DFT results

polar orthorhombic (Pca21) Hf$_{0.5}$Zr$_{0.5}$O$_2$ with V on 12.5% of the cation sites and N on 6.25% of the anion sites, zero stress, single Hf$_{14}$Zr$_{14}$V$_4$O$_{60}$N$_4$ SQS, single domain, axis 1 ∥ long axis, axis 3 ∥ P (fluorite reference)
functional: DFT-r2SCAN
remark: not checked against measurements; the polar phase is strongly distorted
elastic constant C44: 75 GPa
elastic constant C55: 36 GPa
elastic constant C66: 83 GPa